GGA-PBEsol predicts that Ir7Sn (No. 225) (+2.4% uniaxial deformation along [110], cell otherwise fixed) has a density of states within about 0.2 eV of the Fermi level of 0.841 states/eV per atom, an energy relative to the unstrained cell of 14.46 meV/atom and a uniaxial stress, positive in tension of 12.71 GPa. r²SCAN predicts that BaIrPb (No. 129) (4 GPa) has a density of states within about 0.2 eV of the Fermi level of 0.684 states/eV per atom. LDA predicts that TiZnAu (No. 107) has a density of states within about 0.2 eV of the Fermi level of 1.064 states/eV per atom, a mean Fermi velocity of 3.226 10⁵ m/s and a largest spin moment on one atom of 0.000 μB. MVS predicts that NiSe2 (No. 12) (under biaxial strain of +3.6% in the (001) plane) has a density of states within about 0.2 eV of the Fermi level of 0.577 states/eV per atom.